Simulation summary

At the r2SCAN level, LaZn6Ga2 in P4/mmm shows a quadrupole coupling size (Ga) of 19.8 MHz and a highest NQR line (Ga) of 9.91 MHz. According to r2SCAN, MnPt6Ga in P4/mmm has a quadrupole coupling size (Ga) of 1.08 MHz and a highest NQR line (Ga) of 0.541 MHz. According to r2SCAN, tetragonal Ti4Pd4Zn in I4/mmm has a quadrupole coupling size (Pd) of 46.0 MHz, a highest NQR line (Pd) of 13.6 MHz, a field gradient Vzz (Zn) of -1.58 ×10²¹ V/m², a field gradient's asymmetry (Zn) of 0.00, a quadrupole coupling size (Zn) of 4.65 MHz and a highest NQR line (Zn) of 1.40 MHz. At the r2SCAN level, ZrTaNi2 in Amm2 shows a quadrupole coupling size (Ta) of 439 MHz and a highest NQR line (Ta) of 85.5 MHz. At the r2SCAN+rVV10 level, trigonal RbSrScCl6 in P-31c shows a quadrupole coupling size (Sr) of 23.7 MHz, a highest NQR line (Sr) of 3.96 MHz, a field gradient Vzz (Sc) of -0.173 ×10²¹ V/m², a field gradient's asymmetry (Sc) of 0.00, a quadrupole coupling size (Sc) of 0.919 MHz and a highest NQR line (Sc) of 0.197 MHz. At the r2SCAN level, tetragonal MgHfPd in P4/nmm shows a quadrupole coupling size (Hf) of 936 MHz, a highest NQR line (Hf) of 201 MHz, a field gradient Vzz (Pd) of -3.82 ×10²¹ V/m², a field gradient's asymmetry (Pd) of 0.00, a quadrupole coupling size (Pd) of 61.0 MHz and a highest NQR line (Pd) of 18.3 MHz. According to r2SCAN, tetragonal Ca2MnPt3Ga4 in P-4m2 has a quadrupole coupling size (Mn) of 16.1 MHz and a highest NQR line (Mn) of 4.82 MHz. According to r2SCAN, tetragonal VRh3Zn2 in P4/mmm has a quadrupole coupling size (Zn) of 0.456 MHz and a highest NQR line (Zn) of 0.135 MHz. According to r2SCAN, monoclinic Th(AsO4)Cl in C2/m has a quadrupole coupling size (As) of 46.1 MHz, a highest NQR line (As) of 24.1 MHz, a field gradient Vzz (Cl) of 4.19 ×10²¹ V/m², a field gradient's asymmetry (Cl) of 0.57, a quadrupole coupling size (Cl) of 8.28 MHz and a highest NQR line (Cl) of 4.36 MHz. According to r2SCAN, hexagonal ZrCoIn in P-62m has a quadrupole coupling size (In) of 123 MHz and a highest NQR line (In) of 20.3 MHz. At the r2SCAN level, orthorhombic HfIrCu in Cmcm shows a quadrupole coupling size (Cu) of 25.9 MHz and a highest NQR line (Cu) of 13.0 MHz. According to r2SCAN+U, trigonal RbCaUI6 in P-31c has a quadrupole coupling size (Ca) of 0.149 MHz, a highest NQR line (Ca) of 0.032 MHz, a field gradient Vzz (I) of -12.2 ×10²¹ V/m², a field gradient's asymmetry (I) of 0.40, a quadrupole coupling size (I) of 203 MHz and a highest NQR line (I) of 59.2 MHz.